Computed values

With PET-MAD-S 1.6+D3(BJ) (machine-learned potential), we obtain for GaAlAsSb (Pmc21) (-0.5% biaxial strain in the (100) plane) (remark: without LO-TO splitting) a highest phonon wavenumber at q = 0 (without LO–TO splitting) of 366 cm⁻¹.
Calculations on CaNaAsO₄ (I4̄, tetragonal) with r2SCAN (remark: doubtful: two programs disagree under PBEsol) yield a direction-averaged hole mass m_h (harmonic mean) of 6.580 m_e.